Computed values

Formula & Case & Theory & Remark & Segregation energy from a substitutional site in bulk CuAl2 (negative if bound) (most stable site) [eV] \\
\hline
Zr_Cu substitutional defect at the (101) symmetric [010]-tilt grain boundary in θ-CuAl$_{2}$ & solute coverage of one atom per 0.92 nm² & DFT-r2SCAN & not checked against measurements; a lower structure of the clean boundary exists; a lower, rearranged form isn't counted; may depend strongly on the coverage & -1.22 \\